{"compound": "monoclinic Nb3PdO8", "space_group": "Cm", "method": "hybrid DFT (HSE06)", "remark": "doubtful: it includes the strain energy of another functional's geometry", "formation energy [eV/atom]": -2.25}
{"compound": "YBiIn2O6", "space_group": "P-6m2", "method": "DFT (r2SCAN)", "theoretical band gap [eV]": 1.54}
{"compound": "tetragonal MnPd5Si", "space_group": "P4/mmm", "system": "+3.6% (001) biaxial strain", "method": "DFT (LDA)", "volume [Å³/atom]": 14.6}
{"compound": "tetragonal Cs2InH5", "space_group": "P4/mmm", "system": "-1% axial strain in the [110] direction", "method": "DFT (LDA)", "theoretical smallest direct gap [eV]": 1.671}
{"compound": "orthorhombic ZrRhPdCo", "space_group": "Pmmm", "method": "DFT-PBEsol", "formation energy [eV/atom]": -0.53}
{"compound": "tetragonal ordered Cs0.5Rb0.5H", "space_group": "P4/mmm", "method": "PBEsol+D3(BJ)", "electron effective mass [m_e]": 0.36}
{"compound": "tetragonal Co2FeB2", "space_group": "P4/mbm", "system": "lattice parameters set to W2FeB2 values", "method": "DFT-PBEsol", "mean distance to the nearest neighbour [Å]": 2.096, "mean distance from the Co site to its 6 nearest neighbours [Å]": 2.293}
{"compound": "A15 trichromium silicide", "system": "+3% (001) biaxial strain", "measured": "unstrained Cr3Si (A15, Pm-3n): band gap = 0 eV (metallic, no gap)", "method": "AM05", "theoretical band gap [eV]": 0.00}
{"compound": "orthorhombic C4H6N2S2Sn", "space_group": "Pmmn", "system": "under an applied pressure of 1 GPa", "method": "HSE06+D3", "electron effective mass [m_e]": 0.97}
{"compound": "tetragonal antimony oxybromide", "space_group": "P4/nmm", "system": "+4.5% (001) biaxial strain", "method": "r2SCAN+rVV10", "electron effective mass [m_e]": 0.34}
{"compound": "monoclinic W2Pt4Ni3", "space_group": "C2/m", "system": "-2.4% axial strain in the [100] direction", "method": "PET-OMat-S (machine-learned potential)", "energy relative to the unstrained cell [meV/atom]": 6.029, "uniaxial stress, positive in tension [GPa]": -5.836}
{"compound": "Cu2Ni3Sn2", "space_group": "Cm", "system": "+1.5% shear strain between [100] and [010]", "method": "DFT-PBEsol", "density of states within about 0.2 eV of the Fermi level [states/eV per atom]": 0.637, "energy relative to the unstrained cell [meV/atom]": 0.247, "shear stress [GPa]": 0.365}
{"compound": "triclinic MoCo3SiGe3", "space_group": "P1", "system": "under an applied pressure of 7.5 GPa", "method": "DFT (r2SCAN)", "lattice constant a [Å]": 4.611, "lattice constant b [Å]": 4.624, "lattice constant c [Å]": 4.635, "density [g/cm³]": 8.718, "mean distance to the nearest neighbour [Å]": 2.338, "shortest distance from Mo to its first shell of neighbours [Å]": 2.419}
{"compound": "cubic TiIrCo4", "space_group": "F-43m", "method": "PET-OMat-S (machine-learned potential)", "bulk modulus [GPa]": 202}
{"compound": "trigonal lutetium oxysulfide", "space_group": "P-3m1", "method": "r2SCAN+D4", "volume [Å³/atom]": 15.4}
{"compound": "Te2PtS6", "space_group": "C2/m", "system": "+0.75% uniaxial strain along [010]", "method": "optPBE-vdW", "energy relative to the unstrained cell [meV/atom]": 0.380, "uniaxial stress, positive in tension [GPa]": 0.684}